First-principles data

r2SCAN ΔSCF on r2SCAN+rVV10 geometries run on clean (110) surface of RuAl, surface Al atom (bonded to 6 Ru and 2 Al, and to Nb of the adsorbate; 0.3 Å below the adsorbate-free surface's top heavy atom) beside intact adsorbed NbCl5, θ = 1.00 nm⁻² (remark: its lab check passed, but had no case like this; at best metastable, as a reacted form is lower) finished: core-level Al 2p3/2 binding-energy shift (relative to the substrate's own line) = -0.27 eV, initial-state part of the Al 2p3/2 shift (relative to the substrate's own line) = -0.14 eV, final-state (screening) part of the Al 2p3/2 shift (relative to the substrate's own line) = -0.13 eV
r2SCAN+rVV10 run on the (100) surface of rutile (P42/mnm) TiO2, with water at a chemical potential of -1.5 eV from a free molecule's energy at 0 K, lowest termination found (remark: not checked against measurements) finished: surface energy = 1.17 J/m², water coverage = 0 H2O per nm²
r2SCAN + one-dimensional multiphonon theory with HSE06 coupling run on α-quartz SiO2 (P3221), Ga on Si's site next to interstitial H, net spin 1 μB at charge -1 and 0 μB at charge -2, in a metastable form at charge -1 (remark: one charge is never the lowest (negative U); the pair isn't bound at some charges; one vibration describes it poorly; the repulsion is overstated; depends on where the coupling is taken; such values missed their lab check badly, and real capture can be far faster) finished: direct multiphonon capture cross-section at 300 K (electron capture at charge -1) = 2.6e-19 cm²
r2SCAN run on H at an interstitial site in amorphous In-Ga-Zn oxide (In:Ga:Zn = 3:1:1 at. ratio), simulation cell of 168 atoms, sample ID 1 (remark: a learned potential made the glass; not checked against measurements; the RPA puts such levels lower in energy) finished: transition level below conduction band (+1/-1, between each charge's most stable site, counting only the hydride at -1) = -1.25 eV, transition level below conduction band (+1/-1, between each charge's most stable site) = -0.87 eV